First-principles data

CuF3, Br substituting for F in a sheet, 1 in 24
functional: MS1
remark: doubtful
ionization potential: 9.30 eV

tetragonal Al4MnRu5 (P4/mmm)
functional: PBEsol
a: 2.962 Å
c: 14.89 Å
mass per unit volume: 8.490 g/cm³
nearest-neighbor distance averaged over all atoms: 2.554 Å
minimum interatomic distance: 2.539 Å

triclinic NaNbO7ScV (P1)
functional: PET-OMat-S (machine-learned potential)
isotropic aggregate VS: 3.049 km s⁻¹
Debye temperature (elastic): 416.7 K

rhombohedral IrV3Zr2 (R-3m)
functional: M06-SX
remark: doubtful: the average over energy may be far from the value at the Fermi level itself, and can even change the other way
density of states N(E) averaged over approximately EF ± 0.4 eV: 0.311 states/eV per atom

MnTe2 (P-3m1), sheet, 1 layer
functional: rVV10
formation enthalpy: -0.05 eV atom⁻¹

triclinic Au8Ca2Sn (P-1), neutral native Ca interstitial (Ca(i)), 33-atom cell
functional: r2SCAN
remark: doubtful: the cell, or its vacuum, may be too small for this result
density of states N(E) averaged over approximately EF ± 0.4 eV: 0.287 states/eV per atom

tetragonal Al5CoNi3Pt (P4mm), Hg dopant on an Al site (HgAl) (site 5 of 5), 1 in 20
functional: r2SCAN
substitutional energy: 2.29 eV

orthorhombic ordered Ta0.25Nb0.75S2 (Immm)
functional: r2SCAN
cell volume per atom: 20.4 A^3/atom

NbS (P-3m1), Na substituting for Nb, 1 in 18
functional: PET-OMat-S (machine-learned potential)
substitutional energy: -0.15 eV

tetragonal Al2LaPtRh (P4/nmm), (100) facet, 8.7 Å film
functional: r2SCAN
nearest-neighbor distance averaged over all atoms: 2.573 Å
geometric slab thickness excluding atomic radii: 6.872 Å
minimum interatomic distance: 2.391 Å

orthorhombic Al8Rh2Ti (Immm)
functional: r2SCAN+SOC
density of states N(E) averaged over approximately EF ± 0.4 eV: 0.328 states/eV per atom

hexagonal CoGa3Ti2 (P63/mmc), (10-10) facet, 8.7 Å film
functional: r2SCAN
workfunction: 4.00 eV

hexagonal InScZr (P63/mmc), (10-10) facet, 17.3 Å film
functional: vdW-DF2
remark: doubtful: it includes the strain energy of another functional's geometry
surface energy per unit area: 1.08 J m⁻²

tetragonal C2FeSc (P4/nmm), (100) facet, 6.6 Å film
functional: PBEsol
surface energy per unit area: 2.40 J m⁻²

WIr (P4/mmm), (110) surface, 9.7 Å film
functional: HSE06
remark: doubtful: it includes the strain energy of another functional's geometry
surface energy per unit area: 3.92 J m⁻²

trigonal Ag2Cl6Hf (P-31m)
functional: mTASK
theoretical minimum direct energy gap: 3.875 eV

monoclinic Al2In3NP4 (Cm), (010) facet, 7.8 Å film
functional: LDA
ionization potential: 5.62 eV

G-phase Al16Ni7Ti6, Cd dopant on an Al site (CdAl) (12-fold site), 1 in 16
functional: PET-OMat-S (machine-learned potential)
substitutional energy: 1.70 eV

tetragonal Pb4S5Sn (I4/m), (110) facet, 19.7 Å film
functional: WC
ionization potential: 3.99 eV

tetragonal AgIn4Ni (P4/mmm), neutral Ni vacancy (VNi), 24-atom cell, from the pure elements
functional: HSE06
remark: doubtful: it includes the strain energy of another functional's geometry
E_f: 0.91 eV

RhCoZnGa (F-43m), neutral Ga-on-Rh antisite, 32-atom cell, from the pure elements
functional: HSE06
remark: doubtful: it includes the strain energy of another functional's geometry
E_f: 1.80 eV

monoclinic B2Ba2CoO6 (C2/m)
functional: r2SCAN+rVV10
remark: not the ground state
total magnetic moment per atom: 0.27 μB/atom

triclinic ordered In0.8Ga0.2P0.4As0.6 (P1), Sn dopant on a P site (SnP) (next to 1 Ga and 3 In), 1 in 6
functional: r2SCAN
a: 4.214 Å
b-axis length: 5.970 Å
c: 11.23 Å
average distance from the dopant site to its 4 nearest neighbors: 2.703 Å
change in average atomic volume: 2.295 %

monoclinic S3Se2Sn2TaTe (Cm)
functional: r2SCAN+D3(BJ)
ΔE_mix vs. Cm TaSn2S3Se3 and Cm TaSn2S3Te3: 0.037 meV/atom